Simulation summary

With PET-OMat-S (machine-learned potential), we obtain for ordered Si0.5Sn0.5 (space group R-3m) (remark: without LO-TO splitting) a top optical phonon of 374 cm⁻¹.
With SevenNet-0 (machine-learned potential), we obtain for ZnCd2WN4 (space group Pc) (-0.75% biaxial strain in the (001) plane) an energy relative to the unstrained cell of 0.631 meV/atom and a mean in-plane stress, positive in tension of -0.919 GPa.
Calculations on NiP2GeSe6 (space group C2) (keeping the NiP2SnSe6 lattice) with vdW-DF-C09 yield a net moment of 0.20 μB per atom.
With DFT (LDA), we obtain for V2AlO4 (space group I4_1/amd) (remark: doubtful) a density of states within about 0.4 eV of the Fermi level of 0.414 states/eV per atom.
Calculations on ordered In0.25Ga0.75Te (space group P3m1) (+4.5% biaxial strain parallel to (0001)) with PBE+D3(BJ) yield a lattice constant a of 4.315 Å, a lattice constant c of 16.46 Å, a density of 5.221 g/cm³, a mean distance to the nearest neighbour of 2.662 Å, a shortest distance from In to its first shell of neighbours of 2.629 Å and a longest distance from In to its first shell of neighbours of 2.857 Å.
Calculations on ordered Sn0.5Ge0.25Si0.25O2 (space group Cmm2) with DFT-PBEsol yield a volume of 10.3 Å³ per atom.
Calculations on ringwoodite (dimagnesium silicate) (sheared by +3.6% between the [001] and [110] axes) with DFT-PBE yield a mean electron mass of 0.38 electron masses.
With PET-MAD-S 1.6 (machine-learned potential), we obtain for Pt3Ni3Sn2 (space group P-4m2) ([110] axis strained uniaxially by -2.4%) a volume of 14.5 Å³ per atom.